Simulation summary

Task: estimate the LAK on r2SCAN geometries result for an In atom (bonded to 5 O at 2.03 to 2.36 Å) in a-In–Ga–Zn–O with cation ratio In:Ga:Zn = 1:4:1 (pristine structure from quench run 3) (remark: such values missed their lab check, which had only other elements; a learned potential made the glass).
Answer: C_Q (e²qQ/h) of ¹¹⁵In 95 MHz

Q: What does HISS give for the La-decorated O vacancy (2 adjacent Hf replaced with 2 La) in the vicinity of the a-HfO<sub>2</sub>-on-a-In<sub>3</sub>GaZn<sub>2</sub>O<sub>8</sub> interface (0.1 Å into the a-HfO<sub>2</sub> from interface 1) (remark: one site in one model; a metastable level in HSE06; involves a charge at which the stack's own anions bond to each other; the same calculation in HSE06 missed its lab check)?
A: The (+2/+1) charge transition level above the a-In<sub>3</sub>GaZn<sub>2</sub>O<sub>8</sub> VBM is 1.79 eV.